Calculations on B2PSb (R3m) (+1.5% uniaxial strain along [0001]) with CAM-B3LYP yield a calculated bandgap of 4.07 eV.
With DFT-HSE06, we obtain for W₆PtAg (Pm3̄) a calculated bandgap of 0.00 eV.